formula  space group  system  method  remark  result
PdFe₁₅  Pm-3m, #221  neutral interstitial hydrogen (Hᵢ), supercell of 32 atoms  PBEsol  -  density of states within about 0.4 eV of the Fermi energy 0.926 states/eV per atom; spin polarization near the Fermi level 12.50 %; M_tot per cell 69.81 μ_B; highest spin moment of any atom 2.453 μ_B
Mo₃NbS₄Se₄  Pmm2, #25  tellurium substituting for selenium (Te_Se) (next to 3 Mo), substituted fraction x = 1/8  r2SCAN  doubtful: it includes the strain energy of another functional's geometry  substitution energy 0.67 eV